Compound, Theory, Remark, φBn [eV], φBp [eV]
Pm-3m NiAl(111) on Cmcm AgCuS(100), r2SCAN+rVV10 with HSE06 band edges, this method failed a lab check: a barrier's change between two metals on one substrate, 0.607, 0.522